DFT results

Crystal  Symmetry  Case  Method  Remark  Result  experimental value
Mo2W2Te3SSe4  Pm, #6  -  optB88-vdW  doubtful  mean electron mass 0.60 m_e  -
Mg2SnSiN4  I-4  neutral Mg vacancy (site 2 of 2), 32-atom cell  PBE  -  net spin moment of the cell 2 μB; largest spin moment on one atom 0.330 μB  -
TiZrSi4  F222, #22  -  PBE  -  density of states within about 0.4 eV of the Fermi level 0.347 states/eV per atom  -
low quartz (SiO2)  -  (0001) surface, d_slab = 9.1 Å  WC  -  ionization energy 8.39 eV  SiO2 (amorphous): ionisation energy 9.4 eV
Ge2SiN4  P2_1/m, #11  -  PW91  doubtful: it includes the strain energy of another functional's geometry  energy of formation -0.36 eV/atom  -
AlRh3  P6_3/mmc, #194  cadmium-on-aluminum substitution, 1 of 6 replaced  LDA  -  substitution energy 2.39 eV  -
GaSe  -  neutral Se vacancy in a sheet, under -0.8% of biaxial strain in its plane, 36-atom cell  HSE06@PBE  -  calculated widest gap near the Fermi level 1.419 eV; calculated gap between filled and empty levels 1.419 eV  -
TaAl  P4/mmm  (110) surface, 7.9 Å film  PBE  -  density of states within about 0.2 eV of the Fermi level 0.608 states/eV per atom  -